Calculated properties

Task: estimate the TASK on r2SCAN geometries result for AlN (space group P6_3mc) doped with 6.7×10²⁰ cm⁻³ of Sn replacing 1.39% of the Al atoms (periodic charge-neutral doping, pristine r2SCAN lattice constants, SOC not included) (remark: not checked against measurements).
Answer: theoretical mean energy of the minority-spin Sn s level in the gap (above the valence band edge) 4.97 eV, theoretical bottom of the minority-spin Sn s level in the gap (above the valence band edge) 4.85 eV, theoretical top of the minority-spin Sn s level in the gap (above the valence band edge) 5.01 eV, filling of the minority-spin Sn s level in the gap 0.0 % and share on Sn of the minority-spin Sn s level in the gap 31 %